* mercury beryllium selenide HgBeSe2 (I-42d), temperature: 300, carriers: holes, doping: 19: r²SCAN hole mobility μh at 300 K along the second-highest-mobility axis (AMSET) 18 cm²/(V s), relative contribution of polar optical phonons to hole scattering in the pure crystal at 300 K 99 %, intrinsic hole–polar-phonon scattering rate at 300 K 132.5 per ps, μh (p = 10¹⁹ cm⁻³, 300 K, AMSET) 38 cm²/(V s), AMSET-predicted p-type electrical conductivity at a carrier density of 10¹⁹ cm⁻³ and T = 300 K 61 S/cm, maximum p-type power factor along the best axis at 300 K from AMSET 16.2 μW/(cm K²)